{"compound": "Al₄FeSc₂Ge₂", "space_group": "I4/mmm", "method": "HSE06", "formation enthalpy [eV/atom]": -0.45}
{"compound": "Ru3CuAl4", "space_group": "P2/m", "method": "r2SCAN", "formation enthalpy [eV/atom]": -0.55}
{"compound": "stannite ZnCu₂GeS₄", "method": "HSE06", "formation enthalpy [eV/atom]": -0.57}
{"compound": "ScTiRh2", "space_group": "P4/mmm", "method": "PET-OMat-S (machine-learned potential)", "formation enthalpy [eV/atom]": -0.86}
{"compound": "Ag₃Ni₃Ru₂", "space_group": "Pmm2", "method": "HSE06", "remark": "doubtful: it includes the strain energy of another functional's geometry", "formation enthalpy [eV/atom]": 0.38}
{"compound": "Ir₂ZrSi₂", "space_group": "I4/mmm", "method": "PBEsol", "formation enthalpy [eV/atom]": -0.97}
{"compound": "VCo4Si5", "space_group": "P3m1", "method": "PBEsol", "formation enthalpy [eV/atom]": -0.44}
{"compound": "LaNiAs2", "space_group": "P4/nmm", "method": "MACE-MPA-0 (machine-learned potential)", "formation enthalpy [eV/atom]": -0.93}
{"compound": "MnAg₂BaTe₄", "space_group": "I222", "method": "HSE06", "remark": "doubtful: it includes the strain energy of another functional's geometry", "formation enthalpy [eV/atom]": -0.58}
{"compound": "Ag6Co", "space_group": "R-3", "method": "PBEsol", "formation enthalpy [eV/atom]": 0.20}
{"compound": "Pd3Te8", "space_group": "R-3", "method": "MS0", "formation enthalpy [eV/atom]": -0.32}
{"compound": "CdBa₅", "space_group": "C2/m", "method": "PBEsol", "formation enthalpy [eV/atom]": -0.09}